Calculated properties

Ta₃Zn (Fm-3m)
functional: r²SCAN
magnetization M: 0.00 μB/atom

ScTaB₃ (Cmcm)
functional: r²SCAN
magnetization M: 0.00 μB/atom

BeZn₂P₂ (I4₁/amd)
functional: r²SCAN
magnetization M: 0.00 μB/atom

PbMg2O4 (Imma)
functional: r²SCAN
magnetization M: 0.00 μB/atom

Y₂Cu₃Ga (Fmmm)
functional: r²SCAN
magnetization M: 0.00 μB/atom

Al₁₃Ta₃O₂₁ (P-3)
functional: r²SCAN
magnetization M: 0.00 μB/atom

YCo₂Si₂ (I4/mmm)
functional: r²SCAN
magnetization M: 0.00 μB/atom

Ni₄RhBe₄Si (P4/m)
functional: r²SCAN
magnetization M: 0.00 μB/atom

W₅O₁₂ (P2₁)
functional: r²SCAN
remark: the magnetic order is undecided
magnetization M: 0.04 μB/atom

ZrNb₃V₈B₈C₄ (Cmmm)
functional: r²SCAN
magnetization M: 0.00 μB/atom

CaZnHf2O6 (R-3)
functional: r²SCAN
magnetization M: 0.00 μB/atom

Nb₂CoIr₂ (Cmmm)
functional: r²SCAN
magnetization M: 0.00 μB/atom

Mg₃Zn₂In₅N₅S₅ (Pmc2₁)
functional: r²SCAN
magnetization M: 0.00 μB/atom

YRh₆Ge₄ (P-6m2)
functional: r²SCAN
magnetization M: 0.00 μB/atom

V2CoOs (P4/mmm)
functional: r²SCAN
magnetization M: 0.00 μB/atom

zinc blende magnesium sulfide
functional: r²SCAN
magnetization M: 0.00 μB/atom

Cd₃InNS₃ (Pmn2₁)
functional: r2SCAN+rVV10
magnetization M: 0.00 μB/atom

HfSi (hafnium monosilicide) (I4₁/amd)
functional: r²SCAN
magnetization M: 0.00 μB/atom

ZnS₂ (zinc disulfide) (Pa-3)
functional: r²SCAN
magnetization M: 0.00 μB/atom

TaV₂WB₂ (Amm2)
functional: r²SCAN
magnetization M: 0.00 μB/atom

LuB₃ (Pmc2₁)
functional: r²SCAN
magnetization M: 0.00 μB/atom

Mg₂TiIr₂ (P-3m1)
functional: r²SCAN
magnetization M: 0.00 μB/atom

Th₄Cr₂Ni₂Si₆CSe₂ (I4/mmm)
functional: r²SCAN
remark: the magnetic order is undecided
magnetization M: 0.19 μB/atom

Ni2TiIn (Fm-3m)
functional: GGA-PBEsol
magnetization M: 0.00 μB/atom

Mn₃Fe₂CoNi₃ (P4mm)
functional: r²SCAN
magnetization M: 2.39 μB/atom

Zr₂CuAl₈ (P4/mmm)
functional: GGA-PBEsol
magnetization M: 0.00 μB/atom

CaZrO3 (R-3)
functional: r²SCAN
magnetization M: 0.00 μB/atom

CdIn₅Sn₂O₁₂ (R3)
functional: r²SCAN
magnetization M: 0.00 μB/atom

Sr2Al2SiO7 (P-421m)
functional: r²SCAN
magnetization M: 0.00 μB/atom

Mo₃N₂ (R-3c)
functional: rev-vdW-DF2
magnetization M: 0.00 μB/atom

NdMg₃Pt₂ (P6/mmm)
functional: r²SCAN
remark: 4f moments left out
magnetization M: 0.00 μB/atom

TaCoSi (Pnma)
functional: r²SCAN
magnetization M: 0.00 μB/atom